DFT results

When the CsNiI3 (10-11) surface (P63/mmc, hexagonal) (terminated by Cs (out of CsI) over 2 I, Ni, 2 I, CsI and Ni, from the bulk band edges) is calculated with r2SCAN+U+rVV10, the ionisation energy is 4.82 eV.
We ran r2SCAN with HSE06 band edges on the titanium self-interstitial in TiO2(B) (C2/m, monoclinic) (remark: further charges may be stable) and found that its number of unpaired electrons in the +4 charge state is 0.00, its number of unpaired electrons in the +3 charge state is 1 and its number of unpaired electrons in the +2 charge state is 2.
When C on O's site in Li2O (Pnma) is calculated with r2SCAN with HSE06 band edges (remark: further charges may be stable), the (4+/2+) level relative to the valence band maximum is 1.63 eV, the (4+/2+) level's depth below the conduction band minimum is 5.86 eV, the (2+/0) level relative to the valence band maximum is 2.32 eV, the (2+/0) level's depth below the conduction band minimum is 5.17 eV, the (0/−) level relative to the valence band maximum is 3.73 eV and the (0/−) level's depth below the conduction band minimum is 3.76 eV.
We ran r2SCAN+rVV10 with HSE06 band edges on Sn vacancy in Cu2CdSnTe2S2 (Fmm2) and found that its number of unpaired electrons in the +2 charge state is 0.00, its number of unpaired electrons in the +1 charge state is 1, its number of unpaired electrons in the 0 charge state is 0.00, its number of unpaired electrons in the -2 charge state is 0.00 and its number of unpaired electrons in the -3 charge state is 1.
When the (10-11) surface of La3AgSiS7 (P63) (ending in S over half a plane of S, Ag, La (out of LaS) and La2S2, from the bulk band edges) is calculated with r2SCAN, the ionisation energy is 5.80 eV.
We ran r2SCAN on the (010) surface of Sr2InIrO6 (P21/c) (ending in O over O and SrO) and found that its outward displacement of the outermost O atoms relative to the slab centre is -0.23 Å.
When the Ni5Si (010) surface (Cmmm, orthorhombic) (terminated by NiSi over 2 Ni and, on the other side, terminated by 2 Ni over 2 Ni) is calculated with r2SCAN, the mean specific surface energy is 2.40 J/m² and the half the trace of the mean surface stress tensor (tensile positive) is 3.1 N/m.
We ran r2SCAN on W at infinite dilution in CoCu2Al7 (P4/mnc, tetragonal) (remark: it replaces Cu; with a chemical potential of -0.51 eV for the replaced atom) and found that its dissolution energy from the elemental solute is 0.79 eV.
When lithium on the zinc site in ordered Mg0.75Zn0.25O (Cmmm, orthorhombic) (in the growth that favours it most) is calculated with r2SCAN with HSE06 band edges (remark: further charges may be stable), the defect formation energy at mid-gap is -0.63 eV.
We ran r2SCAN+rVV10 on a hole trapped by its own lattice distortion in monoclinic SiAs (remark: no self-trapped carrier was found) and found that its EST is 0.00 eV.
We ran r2SCAN on a neutral scandium monovacancy in Sc2FeSi2 (C2/m, monoclinic) (site 4i at 0.19 0 0.11, Sc-rich) and found that its unrelaxed formation energy E_f is 3.50 eV and its change in total magnetization is 0.1 Bohr magnetons.
When a random alloy of TiC0.5N0.5 (Fm-3m) is calculated with r2SCAN, the average Ti–C nearest-neighbor distance is 2.13 Å and the average Ti–N nearest-neighbor distance is 2.15 Å.
When the perovskite-type LaRh3B (110) surface (terminated by 2 Rh over LaRhB and, on the other side, terminated by LaRhB over 2 Rh) is calculated with r2SCAN, the mean specific surface energy is 1.92 J/m² and the half the trace of the mean surface stress tensor (tensile positive) is 1.4 N/m.
When the TbZnSn (10-10) surface (P63/mmc, hexagonal) (terminated by a half-occupied layer of Tb over ZnSn) is calculated with r2SCAN, the specific surface energy is 1.45 J/m².
We ran r2SCAN+rVV10 with HSE06 band edges on Te vacancy in rock-salt PbTe (Fm-3m) (in the growth that favours it most) (remark: further charges may be stable) and found that its defect formation energy at mid-gap is 1.13 eV.
When strontium on the hafnium site complexed with gallium on the hafnium site in ordered Hf0.5Zr0.5O2 (Pc, monoclinic) (an ordered alloy) is calculated with r2SCAN (remark: the host may rearrange around Ga_Hf–Sr_Hf(-1)), the Eb (Ga_Hf^- + Sr_Hf^0 → (Ga_Hf-Sr_Hf)^-, energy released on pairing) is 1.31 eV.
When the (010) surface of K2NaGaP2 (Ibam) (ending in K over P, from the bulk band edges) is calculated with r2SCAN+rVV10, the ionisation energy is 2.25 eV.
When Ba3Ti2O7 (Fmm2, orthorhombic) is calculated with r2SCAN, the shortest Ti–O bond length is 1.89 Å and the shortest Ba–O bond length is 2.74 Å.
When the defect chalcopyrite ZnGa2Te4 (110) surface (terminated by a half-occupied layer of GaTe2 over Te) is calculated with r2SCAN+rVV10, the specific surface energy is 0.58 J/m².
When yttrium on the lanthanum site complexed with strontium on the lanthanum site in hexagonal La2O3 is calculated with HSE06 (remark: shallow levels aren't counted), the minimum stable charge is -1 e.
We ran r2SCAN with HSE06 band edges on the zinc self-interstitial in α-ZnP2O6 (remark: further charges may be stable) and found that its ZPL position for hole capture by a center of charge +1 is 5.06 eV, its E_rel (h⁺ capture at q = +1) is 1.68 eV, its average phonon energy for hole capture in charge state +1 is 63 meV, its lower bound on the HR factor for hole capture at charge +1 is 26.8, its crossing-point barrier for nonradiative multiphonon hole capture by the center in charge state +1 is 1.70 eV and its Eem (radiative h⁺ capture, initial charge +1) is 3.38 eV.
We ran r2SCAN with HSE06 band edges on silicon on the phosphorus site in CaP (P-62m, hexagonal) (site 2e at 0 0 0.3, in the growth that favours it most) and found that its defect formation energy at mid-gap is 2.15 eV.
When the Ba4Ti3O10 (100) surface (I4/mmm, tetragonal) (terminated by Ba4Ti3O10 over Ba4Ti3O10, from the bulk band edges) is calculated with HSE06, the ionisation energy is 5.29 eV.
When NbS2 (R3m, rhombohedral) (layer: kind 2 of 3) is calculated with r2SCAN+rVV10, the layer height h from lowest to highest nucleus is 3.05 Å, the layer-to-layer distance in the crystal is 6.01 Å and the minimum interatomic separation between neighbouring layers is 3.46 Å.